Within r²SCAN+U, Mn2VO3(PO4) [#8] is found to have a net magnetic moment μ of 0.91 μ_B/atom.

Ba2LaCu2TaO8 [P4/mmm] was studied in r2SCAN, where its net magnetic moment μ equals 0.00 μ_B/atom.

Within r²SCAN+U, CsFeMo2O8 [#147] is found to have a net magnetic moment μ of 0.00 μ_B/atom.

Cr2TiO5 [Cmcm] was studied in r²SCAN+U, where its net magnetic moment μ equals 0.75 μ_B/atom.